DFT results

## non-crystalline In-Zn oxide of metal composition In:Zn = 1:2, Zn atom (bonded to 3 O; to 4 O without the defect; 2.09 Å from the defect) at an O vacancy (charge +2; the missing O was bonded to 4 Zn; nearest metals Zn at 2.0 Å, Zn at 2.1 Å, Zn at 2.3 Å, Zn at 2.5 Å and Zn at 3.5 Å)
r²SCAN results
remark: such values missed their lab check; a learned potential made the glass; includes a lasting rearrangement of the glass
⁶⁷Zn quadrupole coupling constant (C_Q): 52.8 MHz
EFG asymmetry parameter η: 0.61

## non-crystalline Ga-Zn oxide of metal composition Ga:Zn = 1:2, Zn atom (bonded to 5 O; 3.94 Å from the defect) at an O vacancy (charge 0; the missing O was bonded to 1 Ga and 3 Zn; nearest metals Ga at 1.4 Å, Zn at 1.6 Å, Zn at 2.2 Å, Zn at 2.3 Å and Zn at 3.2 Å)
HSE06 on r2SCAN geometries results
remark: such values missed their lab check; a learned potential made the glass
⁶⁷Zn quadrupole coupling constant (C_Q): 26.1 MHz

## a-In–Ga–Zn–O with cation ratio In:Ga:Zn = 1:2:1, Zn atom (bonded to 4 O; 3.68 Å from the defect) at an O vacancy (charge 0; the missing O was bonded to 2 Ga and 1 Zn; nearest metals Zn at 1.6 Å, Ga at 1.7 Å, Ga at 2.3 Å, Ga at 2.8 Å and Zn at 3.7 Å)
LAK on r2SCAN geometries results
remark: such values missed their lab check; a learned potential made the glass
⁶⁷Zn quadrupole coupling constant (C_Q): -27.1 MHz

## amorphous In-Zn oxide (In:Zn = 2:1), Zn atom (neighbours O at 1.83, 1.85 and 2.01 Å; nearest metal In at 2.82 Å; 3.11 Å from the defect) at interstitial H (charge +1; as a hydroxyl; nearest metals Zn at 2.5 Å, In at 2.6 Å, In at 2.7 Å, In at 3.1 Å and Zn at 3.1 Å)
r²SCAN results
remark: such values missed their lab check; a learned potential made the glass; includes a lasting rearrangement of the glass
⁶⁷Zn quadrupole coupling constant (C_Q): 49.2 MHz
EFG asymmetry parameter η: 0.79

## non-crystalline In-Zn oxide of metal composition In:Zn = 1:1, Zn atom (bonded to 4 O; 3.71 Å from the defect) at an O vacancy holding one H (charge -1; as H on metal; the missing O was bonded to 1 In and 2 Zn; nearest metals Zn at 1.8 Å, In at 2.4 Å, Zn at 2.4 Å, In at 3.4 Å and Zn at 3.7 Å)
LAK on r2SCAN geometries results
remark: such values missed their lab check; a learned potential made the glass; it may ionize in a larger cell; metals trap two of the electrons, and in HSE06 such forms are almost never as stable as charge +1
⁶⁷Zn quadrupole coupling constant (C_Q): 16.8 MHz

## non-crystalline Ga-Zn oxide of metal composition Ga:Zn = 1:1, Zn atom (bonded to 5 O; 3.96 Å from the defect) at an O vacancy (charge 0; the missing O was bonded to 1 Ga and 3 Zn; nearest metals Zn at 1.5 Å, Zn at 1.6 Å, Zn at 1.9 Å, Ga at 1.9 Å and Zn at 3.7 Å)
HSE06 on r2SCAN geometries results
remark: such values missed their lab check; a learned potential made the glass
⁶⁷Zn quadrupole coupling constant (C_Q): -23.2 MHz

## amorphous In-Zn oxide (In:Zn = 1:5), Zn atom (bonded to 4 O; 3.73 Å from the defect) at an O vacancy holding one H (charge +1; as H on metal; the missing O was bonded to 4 Zn; nearest metals Zn at 1.9 Å, Zn at 2.0 Å, Zn at 2.0 Å, Zn at 2.6 Å and In at 3.0 Å)
LAK on r2SCAN geometries results
remark: such values missed their lab check; a learned potential made the glass
⁶⁷Zn quadrupole coupling constant (C_Q): 15.8 MHz

## non-crystalline Ga-Zn oxide of metal composition Ga:Zn = 2:1, Zn atom (bonded to 4 O at 1.95 to 2.11 Å), quenched structure 5, no defects
LAK on r2SCAN geometries results
remark: such values missed their lab check; a learned potential made the glass
⁶⁷Zn quadrupole coupling constant (C_Q): 25.4 MHz

## a-In–Ga–Zn–O with cation ratio In:Ga:Zn = 2:1:1, Zn atom (neighbours O at 1.94, 1.97, 2.01 and 2.17 Å; H at 1.85 Å; nearest metal Zn at 2.91 Å; 1.85 Å from the defect) at an O vacancy with one H 2.6 Å away (charge -1; as H on metal; the missing O was bonded to 1 In, 1 Ga and 2 Zn; the metals nearest to the vacant site are Ga at 1.6 Å, In at 1.7 Å, Zn at 2.2 Å, Zn at 2.3 Å and Zn at 3.6 Å)
LAK on r2SCAN geometries results
remark: such values missed their lab check; a learned potential made the glass; metals trap two of the electrons, and in HSE06 such forms are almost never as stable as charge +1
⁶⁷Zn quadrupole coupling constant (C_Q): 20.7 MHz
EFG asymmetry parameter η: 0.79

## melt-quenched amorphous InGaZnO4 (quench rate 3 K/ps), Zn atom (bonded to 4 O; 3.12 Å from the defect) at interstitial H (charge +1; as a hydroxyl; nearest metals Ga at 2.4 Å, Zn at 2.5 Å, In at 2.6 Å, In at 3.1 Å and Zn at 3.1 Å)
r²SCAN results
remark: such values missed their lab check; a learned potential made the glass
⁶⁷Zn quadrupole coupling constant (C_Q): 26.1 MHz
EFG asymmetry parameter η: 0.59

## a-In–Ga–Zn–O with cation ratio In:Ga:Zn = 3:1:2, Zn atom (with a share of the trapped electrons; neighbours O at 1.99, 2.01 and 2.08 Å; nearest metal In at 2.69 Å; 1.78 Å from the defect) at an O vacancy holding one H (charge -1; as H on metal; the missing O was bonded to 1 In and 2 Zn; nearest metals Zn at 1.8 Å, In at 1.9 Å, Zn at 1.9 Å, In at 3.1 Å and Ga at 3.5 Å)
LAK on r2SCAN geometries results
remark: such values missed their lab check; a learned potential made the glass; it may ionize in a larger cell; metals trap two of the electrons, and in HSE06 such forms are almost never as stable as charge +1
⁶⁷Zn quadrupole coupling constant (C_Q): -13.0 MHz
EFG asymmetry parameter η: 0.76

## non-crystalline Ga-Zn oxide of metal composition Ga:Zn = 1:5, Zn atom (bonded to 3 O; 3.60 Å from the defect) at an O vacancy (charge +2; the missing O was bonded to 1 Ga and 3 Zn; nearest metals Ga at 2.0 Å, Zn at 2.1 Å, Zn at 2.6 Å, Zn at 2.7 Å and Ga at 3.2 Å)
LAK on r2SCAN geometries results
remark: such values missed their lab check; a learned potential made the glass
⁶⁷Zn quadrupole coupling constant (C_Q): 49.2 MHz

## a-In–Ga–Zn–O with cation ratio In:Ga:Zn = 1:3:6, Zn atom (bonded to 4 O; 3.63 Å from the defect) at interstitial H (charge -1; as a hydroxyl; nearest metals Zn at 2.4 Å, Ga at 2.4 Å, Zn at 2.5 Å, Zn at 2.6 Å and Ga at 2.6 Å)
LAK on r2SCAN geometries results
remark: such values missed their lab check; a learned potential made the glass; metals trap two of the electrons, and in HSE06 such forms are almost never as stable as charge +1; includes a lasting rearrangement of the glass
⁶⁷Zn quadrupole coupling constant (C_Q): -14.6 MHz

## a-In–Ga–Zn–O with cation ratio In:Ga:Zn = 2:1:3, Zn atom (bonded to 4 O; 3.88 Å from the defect) at interstitial H (charge -1; as H on metal; nearest metals Zn at 1.7 Å, Zn at 1.7 Å, Zn at 2.5 Å, Zn at 2.7 Å and In at 3.0 Å)
r²SCAN results
remark: such values missed their lab check; a learned potential made the glass; usually not the lowest form at this charge; includes a lasting rearrangement of the glass
⁶⁷Zn quadrupole coupling constant (C_Q): 20.1 MHz
EFG asymmetry parameter η: 0.51

## a-In–Ga–Zn–O with cation ratio In:Ga:Zn = 1:1:2, Zn atom (bonded to 4 O; 3.72 Å from the defect) at an O vacancy holding one H (charge -1; as H on metal; the missing O was bonded to 2 Ga and 1 Zn; nearest metals Ga at 1.5 Å, Ga at 1.7 Å, Zn at 2.1 Å, Zn at 3.2 Å and Zn at 3.4 Å)
HSE06 on r2SCAN geometries results
remark: such values missed their lab check; a learned potential made the glass; metals trap two of the electrons, and in HSE06 such forms are almost never as stable as charge +1
⁶⁷Zn quadrupole coupling constant (C_Q): -14.5 MHz

## non-crystalline In-Zn oxide of metal composition In:Zn = 1:3, Zn atom (bonded to 4 O at 1.94 to 2.15 Å), quenched structure 7, no defects
LAK on r2SCAN geometries results
remark: such values missed their lab check; a learned potential made the glass; the sign means little, as η is near 1
⁶⁷Zn quadrupole coupling constant (C_Q): -13.7 MHz